compound; symmetry; case; theory; result
α-GeSe; -; two-dimensional crystal, 2 layers thick; rev-vdW-DF2; "avg. NN distance r_NN 2.559 Å; z_max − z_min of the atomic positions 8.146 Å; avg. interlayer spacing 5.547 Å"
L12 Ag3Mg; Pm-3m; (111) surface plane, 4.8 Å thick layer; PBE; "avg. NN distance r_NN 2.891 Å; extent of the slab's atomic coordinates along the surface normal 2.401 Å; minimum distance between any two atoms 2.891 Å"
HfTi2NbN4; C2/m; (010) surface plane, 7.6 Å thick layer; PBEsol; "avg. NN distance r_NN 2.041 Å; extent of the slab's atomic coordinates along the surface normal 6.058 Å; minimum distance between any two atoms 1.971 Å"
ordered CdS0.6Te0.4; I-4m2; (100) surface plane, 4.4 Å thick layer; PBE; "avg. NN distance r_NN 2.577 Å; extent of the slab's atomic coordinates along the surface normal 3.600 Å; minimum distance between any two atoms 2.478 Å"